Simulation summary

crystal  symmetry  case  functional  remark  result
4H-silicon carbide  -  N interstitial neighboring a N interstitial, in its lowest form at each charge  DD-r2SCAN  not checked against measurements  ε(2−/0) − Ev 2.87 eV; pressure coefficient of the (0/-2) charge transition level with respect to the valence band edge 3 meV/GPa; pressure dependence of the (0/-2) level depth below EC, d(EC − ET)/dP 0 meV/GPa
wurtzite aluminum nitride  -  C on the N site neighboring Sc on the Al site, in its lowest form at each charge  HSE06  the pair may not be bound; not checked against measurements  ε(−/0) − Ev 2.16 eV; pressure coefficient of the (0/-1) charge transition level with respect to the valence band edge 5 meV/GPa; pressure dependence of the (0/-1) level depth below EC, d(EC − ET)/dP 39 meV/GPa
MgZn3Se4  P-43m  Nb on Zn's site, an ordered alloy  r2SCAN with HSE06 band edges  less sure for a partly filled d or f shell; a charge may not be stable; an unsure finite-size correction; the host's gap may be too narrow  ε(2+/3+) − Ev 0.21 eV; Ec − ε(2+/3+) 2.43 eV
GeAsSe  Pnna  B interstitial  r2SCAN+rVV10 with HSE06 band edges  a lower state may be missing; a charge may not be stable  ε(−/0) − Ev 1.39 eV; Ec − ε(−/0) 0.88 eV; ε(2−/−) − Ev 1.92 eV; Ec − ε(2−/−) 0.35 eV; ε(3−/2−) − Ev 1.99 eV; Ec − ε(3−/2−) 0.28 eV
ZrSiO4  I41/amd  interstitial N  DD-RSH-CAM  a lower state may be missing; the guest may have taken a host atom's site; this method missed its lab check  ε(3−/−) − Ev 5.57 eV; Ec − ε(3−/−) 2.43 eV
single Ir interstitial in amorphous SiOₓ, x = 1.5  -  mean over cells' lowest sites  r2SCAN+rVV10 on r2SCAN geometries  not checked against measurements; the glass is a bond-switching model; inside a band  ε(2+/3+) − Ev -1.01 eV; ε(+/2+) − Ev -0.75 eV
monoclinic arsenic(III) selenide  -  Be on the As site, on the 4e site with 3 Se neighbours at a mean 2.42 Å  r2SCAN+rVV10 with HSE06 band edges  a charge may not be stable; this method missed its lab check  ε(0/+) − Ev 0.31 eV; Ec − ε(0/+) 1.68 eV; ε(−/0) − Ev 0.41 eV; Ec − ε(−/0) 1.58 eV
rock-salt lead(II) selenide  -  B on the Pb site  DD-RSH-CAM + a hydrogenic model with r2SCAN's band mass  spin-orbit coupling matters here, and is left out; this method missed its lab check  ε(0/+) − Ev 0.54 eV; Ec − ε(0/+) 0.00 eV
stibnite Sb2S3  Pnma  Bi on S's site, on the 4c site with 3 Sb neighbours at a mean 2.75 Å  DD-RSH-CAM  spin-orbit coupling matters here, and is left out; a charge may not be stable; an unsure finite-size correction; this method missed its lab check  ε(5+/7+) − Ev 0.06 eV; Ec − ε(5+/7+) 1.76 eV
ordered Mg₀.₅Zn₀.₅Se  P4̄m2  Pd on the Mg site, an ordered alloy  r2SCAN+rVV10 with HSE06 band edges  less sure for a partly filled d or f shell; the host's gap may be too narrow  ε(0/+) − Ev 0.80 eV; Ec − ε(0/+) 2.15 eV; ε(−/0) − Ev 1.73 eV; Ec − ε(−/0) 1.21 eV
ferroelectric lithium tantalate  R3c  Co on the Li site  HSE06  less sure for a partly filled d or f shell; the carriers may be the host's own; a charge may not be stable; the host's gap is unsure; this method missed its lab check  ε(3+/4+) − Ev 0.41 eV; Ec − ε(3+/4+) 5.02 eV
silicon carbodiimide nitride  Aea2  Ag on the C site  DD-RSH-CAM  less sure for a partly filled d or f shell  ε(0/+) − Ev 2.60 eV; Ec − ε(0/+) 4.85 eV; ε(−/0) − Ev 3.20 eV; Ec − ε(−/0) 4.26 eV; ε(2−/−) − Ev 3.90 eV; Ec − ε(2−/−) 3.56 eV
ordered GeSe₀.₇₅S₀.₂₅  P1̄  I on the Se site, an ordered alloy, on the 2i site with 3 Ge neighbours at a mean 2.57 Å  DD-RSH-CAM  a charge may not be stable; this method missed its lab check  ε(−/+) − Ev 1.31 eV; Ec − ε(−/+) 0.11 eV
B-niobia  C2/c  Co on the Nb site  HSE06  less sure for a partly filled d or f shell; a charge may not be stable; the host's gap is unsure; this method missed its lab check  ε(3+/4+) − Ev 0.45 eV; Ec − ε(3+/4+) 3.63 eV
c-indium sesquioxide  -  Mo on the In site neighboring an In vacancy defect, on the In site with 6 O neighbours at a mean 2.19 Å and the In site with 6 O neighbours at a mean 2.19 Å, net spin 0 μB at charge +2 and 1 μB at charge +1, in a metastable form at charge +1  DD-r2SCAN  one charge is never the lowest (negative U)  ε(+/2+) − Ev 2.33 eV; Ec − ε(+/2+) 1.18 eV
monoclinic hafnium dioxide  P2₁/c  S on the O site neighboring Sn on the Hf site, in its lowest form at each charge  HSE06  its two charges lie on unlike sites or axes; not checked against measurements  ε(0/2+) − Ev 1.80 eV; pressure coefficient of the (+2/0) charge transition level with respect to the valence band edge 5 meV/GPa; pressure dependence of the (+2/0) level depth below EC, d(EC − ET)/dP -4 meV/GPa